Calculated properties

Formula	Space group	Case	Method	Remark	Result
hexagonal FeAl6Ge2	#189	(10-10) surface, 11.7 Å slab	r²SCAN	-	density of electronic states g(E) within roughly 0.2 eV on either side of the Fermi level 0.231 states/eV per atom
Ag2In	Cmcm	(001) surface, 7.2 Å film	r2SCAN+SOC	doubtful	density of electronic states g(E) within roughly 0.2 eV on either side of the Fermi level 0.470 states/eV per atom
monoclinic MgRuGa2	#14	(010) surface, 3.7 Å slab	DFT-LDA	-	density of electronic states g(E) within roughly 0.2 eV on either side of the Fermi level 0.626 states/eV per atom
tetragonal MgZr2Au3	#123	(101) surface, 11.9 Å slab	DFT-LDA	-	density of electronic states g(E) within roughly 0.2 eV on either side of the Fermi level 0.851 states/eV per atom
Mg2Ga	P63/mmc	(0001) surface, 14.4 Å film	HSE12	-	density of electronic states g(E) within roughly 0.2 eV on either side of the Fermi level 0.339 states/eV per atom
Hf4VC5	-	(001)-oriented slab, approx. thickness: 11 Å, orientation: {100} (parent cubic basis), substitution: B for outermost C	mBEEF	doubtful	density of electronic states g(E) within roughly 0.2 eV on either side of the Fermi level 0.354 states/eV per atom
hexagonal Co2Ni2InSb	#187	(11-20) surface, 4.2 Å slab	GGA-PBEsol	not the ground state	density of electronic states g(E) within roughly 0.2 eV on either side of the Fermi level 1.445 states/eV per atom; spin polarisation near the Fermi level -58.14 %; maximum spin magnetic moment on a single atom 1.403 μB
NiAu2In	I4/mmm	(100) surface, 8.1 Å film	BEEF-vdW	doubtful	density of electronic states g(E) within roughly 0.2 eV on either side of the Fermi level 0.560 states/eV per atom
hexagonal Fe6SiGe2	#189	(10-10) surface, 5.6 Å slab	HSEsol	-	density of electronic states g(E) within roughly 0.2 eV on either side of the Fermi level 0.291 states/eV per atom; spin polarisation near the Fermi level 1.98 %; maximum spin magnetic moment on a single atom 3.065 μB
tetragonal BaFeSi3	#107	-	HISS	-	density of electronic states g(E) within roughly 0.2 eV on either side of the Fermi level 0.318 states/eV per atom
ScV2	I4/mmm	(110) surface, 6.7 Å film	r²SCAN	-	density of electronic states g(E) within roughly 0.2 eV on either side of the Fermi level 1.441 states/eV per atom
Sr6Sb3O2	-	(101)-oriented slab, thickness t ≈ 15 Å (ordered-cell indices), N substitution at the outermost O sites	vdW-DF2	-	density of electronic states g(E) within roughly 0.2 eV on either side of the Fermi level 0.762 states/eV per atom
tetragonal HfTaAu	#129	(100) surface, 6.9 Å slab	mBEEF	-	density of electronic states g(E) within roughly 0.2 eV on either side of the Fermi level 1.055 states/eV per atom
orthorhombic CaLaNiCu	#38	(010) surface, 3.9 Å slab	r²SCAN	doubtful	density of electronic states g(E) within roughly 0.2 eV on either side of the Fermi level 0.795 states/eV per atom
hexagonal Pt3Pd	#194	-	DFT-LDA	-	density of electronic states g(E) within roughly 0.2 eV on either side of the Fermi level 1.904 states/eV per atom
trigonal Co2Pd3Ni	#156	(11-20) surface, 3.9 Å slab	HSE	-	density of electronic states g(E) within roughly 0.2 eV on either side of the Fermi level 0.237 states/eV per atom; spin polarisation near the Fermi level 10.67 %; maximum spin magnetic moment on a single atom 2.320 μB
Sn3Si6C	Imm2	-	DFT-LDA	-	density of electronic states g(E) within roughly 0.2 eV on either side of the Fermi level 0.128 states/eV per atom
BaPd2Al	Pmmn	(100) surface, 4.3 Å film	r²SCAN	-	density of electronic states g(E) within roughly 0.2 eV on either side of the Fermi level 0.234 states/eV per atom
hexagonal Au2Cu	#189	(10-10) surface, 6.5 Å slab	GGA-PBEsol	-	density of electronic states g(E) within roughly 0.2 eV on either side of the Fermi level 0.351 states/eV per atom
AuCu5	Cmmm	(100) surface, 3.7 Å film	r2SCAN+SOC	-	density of electronic states g(E) within roughly 0.2 eV on either side of the Fermi level 0.299 states/eV per atom
monoclinic SiC	#8	-	WC	-	density of electronic states g(E) within roughly 0.2 eV on either side of the Fermi level 0.145 states/eV per atom
tetragonal Ti3GaC	#127	(100) surface, 11.6 Å slab	r²SCAN	-	density of electronic states g(E) within roughly 0.2 eV on either side of the Fermi level 0.784 states/eV per atom
monoclinic Ca2Zn3Al	#8	(010) surface, 8.9 Å slab	HSE	-	density of electronic states g(E) within roughly 0.2 eV on either side of the Fermi level 0.461 states/eV per atom
hexagonal LaRuIn	#189	(10-10) surface, 12.9 Å slab	vdW-DF-cx	-	density of electronic states g(E) within roughly 0.2 eV on either side of the Fermi level 0.575 states/eV per atom
MoPtPd	-	(110)-oriented slab, thickness ≈ 11 Å, indices referred to the ordered cell	DFT-LDA	-	density of electronic states g(E) within roughly 0.2 eV on either side of the Fermi level 0.882 states/eV per atom
rhombohedral Au2Cu3	#166	-	WC	-	density of electronic states g(E) within roughly 0.2 eV on either side of the Fermi level 0.302 states/eV per atom
KPtF6	R-3m	-	r²SCAN	-	density of electronic states g(E) within roughly 0.2 eV on either side of the Fermi level 1.322 states/eV per atom
monoclinic Ni2AuAgSn4	#12	(010) surface, 8.2 Å slab	GGA-PBEsol	-	density of electronic states g(E) within roughly 0.2 eV on either side of the Fermi level 0.672 states/eV per atom
BaPd2Sb2	-	(100)-oriented slab, thickness ~7 Å, Pt replacing the outermost Pd atoms	optB88-vdW	-	density of electronic states g(E) within roughly 0.2 eV on either side of the Fermi level 0.634 states/eV per atom
tetragonal BaAg2Sb2	#129	-	HSE	-	density of electronic states g(E) within roughly 0.2 eV on either side of the Fermi level 0.283 states/eV per atom
Y4ScAs5	I4/m	(001) surface, 8.5 Å film	HLE17	-	density of electronic states g(E) within roughly 0.2 eV on either side of the Fermi level 0.031 states/eV per atom
trigonal In2Te	#164	(0001) surface, 16.6 Å slab	r²SCAN	-	density of electronic states g(E) within roughly 0.2 eV on either side of the Fermi level 0.325 states/eV per atom